## Si(110), with one H on each top Si atom versus amorphous HfO2 with 6.7 OH per nm², initial uptake of MoO2Cl2 after the inhibitor (dimethylamino)trimethylsilane (100 Pa; a layer with a one-molecule gap in each cell wherever it stays), precursor pressure of 10 Pa
transition-state theory on rev-vdW-DF2//r²SCAN+rVV10 (no better than guessing on published processes) results
remark: this method missed its lab check on sticking probabilities; first steps on ideal surfaces, not a film's selectivity; one patch of a glass that a learned potential made; the limits are for a further step that takes 1 s or no time; this approach missed its lab check on selectivity
lower limit of log10 of the uptake rate on H-terminated Si(110) over that on HfO2 (250 °C): -10.8
upper limit of log10 of the uptake rate on H-terminated Si(110) over that on HfO2 (250 °C): -9.4